Calculated properties

r²SCAN+rVV10 gives GaLa3N (Imma, orthorhombic) a states at the Fermi level of 0.47 per eV per atom.
r²SCAN gives Pd4Mg8La (I4/mmm, tetragonal) a states at the Fermi level of 0.49 per eV per atom.